First-principles data

HSE06-D3(BJ)//r2SCAN+rVV10 with a CCSD(T) cluster correction predicts that the reaction SiH2Cl2(g) → SiHCl2* + H* (dissociative adsorption) at the two atoms of one dimer (bare Si and bare Si) on Si(001)-(2×1) with all other surface sites capped by H (2.36 nm² cell) (remark: not checked against measurements) has an adsorption energy before reaction (negative if bound) of -0.30 eV and a reaction energy (from the separated reactants to the product) of -2.48 eV. r2SCAN+rVV10 predicts that an unsupported 6-cation-layer HfO2 (001) slab cleaved from the monoclinic P21/c phase (with 1 NH3 taken up on each face per 26 Å² cell) (remark: the same calculation in HSE06 missed its lab check; sensitive to the arrangement of H; the k-mesh can miss a band edge) has an ionisation energy (from the bulk band edge, face with the higher vacuum level) of 6.52 eV and an ionisation energy (from the bulk band edge, face with the lower vacuum level) of 6.34 eV.